DFT results

Task: estimate the DFT (r2SCAN) result for an O atom (bonded to 3 In; 2.95 Å from the defect) at an O vacancy holding one H (charge +1; as H on metal; the missing O was bonded to 1 In, 2 Ga and 1 Zn; nearest metals Ga at 1.9 Å, In at 2.4 Å, Zn at 2.5 Å, Ga at 2.6 Å and Ga at 3.5 Å) in a-InGaZnO (In:Ga:Zn = 3:2:1) (remark: such values missed their lab check; a learned potential made the glass).
Answer: oxygen-17 quadrupolar coupling C_Q 5.09 MHz and quadrupole asymmetry parameter η 0.80

Task: estimate the r²SCAN+rVV10 result for the reaction Zr* + 4 F* + Hacnac(g) → Zr vacancy + ZrF3(acnac)(g) + HF(g) (acnac = 4-iminopent-2-en-2-olate) at a top Zr atom (originally bonded to 6 F; already out on the surface, 6.4 Å from its lattice site) on fluorinated m-ZrO₂(1̄11) with 18.0 F/nm² (in a rebuilt form of the surface, 1.33 nm² cell) (remark: this method missed its lab check on which materials etch; the surface has many rebuilt forms, and lower ones may exist; the surface is metastable, as it has a lower form).
Answer: net reaction energy per atom removed 2.37 eV